First-principles data

InGaZnO4 quenched into the amorphous state at 270 K ps⁻¹, Ga atom (bonded to 4 O at 1.81 to 1.89 Å), melt-quench model no. 3, without defects; LAK on r2SCAN geometries (remark: such values missed their lab check; a learned potential made the glass); quadrupole coupling C_Q of ⁷¹Ga 14.8 MHz
Cu (space group Fm-3m), solute Ru on the (100) surface, unreconstructed, with the step along [011], on the vicinal (9 -1 1) surface with terraces 11.4 Å wide, one Ru per 7.6 Å of step, with Ru attached to the step as an adatom; DFT (PBEsol); magnetic moment of Ru 1.5 μB